DFT results

germanium vacancy (V_Ge) near the interface of SiO₂ with (001)-oriented Si₀.₇₅Ge₀.₂₅ biaxially strained to match silicon, 2.1 Å deep in Si₀.₇₅Ge₀.₂₅ from interface 1, site coordinated by 1 Ge and 3 Si
functional: HISS
remark: one site in one model; shallow levels aren't counted; the defect moves or rebonds away from this site; includes a wider rearrangement of the stack; its rebonding leaves an atom further out short of a bond
energetically favoured charge state with EF at the top of the Si₀.₇₅Ge₀.₂₅ valence band: 1 e
stable defect charge state at EF = EC of Si₀.₇₅Ge₀.₂₅: -1 e